Computed values

Formula, Symmetry, Theory, Remark, Result
Na2Cu2Si2O7, C2, r2SCAN, the magnetic order is undecided, magnetic moment 0.2 μ_B/atom
ZrSe2S, P21/m, r2SCAN, -, E_form -1.3 eV atom⁻¹
Rb2TiVF6, C2/m, r2SCAN+U, the magnetic order is undecided, maximum local magnetic moment 2.19 μ_B; net magnetization 0.07 T; min(E_non-FM) − EFM -122 meV per magnetic atom
Cs3Ag3F13, P-1, r2SCAN+rVV10, -, volume per atom 18 A^3/atom